ZnHgS2 (P-4m2) by ωB97X (remark: doubtful: it includes the strain energy of another functional's geometry) => energy of mixing from ZnS and HgS in the F-43m structure 18.14 meV/atom